DFT results

Pd3BaP2 (C2/m)
functional: r²SCAN
reflectivity at 450 nm: 39 %
reflectivity at 550 nm: 41 %
reflectivity at 633 nm: 50 %
reflectivity at 650 nm: 51 %